With PBEsol on HSE06 geometries, we obtain for S(Si)-V(Si) in diamond cubic silicon (charge +1, spin 1/2, about Cs symmetry, nucleus: S with 3 Si at 2.31 to 2.32 Å, part of the defect, 4.03 Å from the atom with the most spin) a quadrupole coupling eQVzz/h of ³³S of 21.9 MHz and a net spin on the atom (in its Voronoi cell) of 0.009 electrons.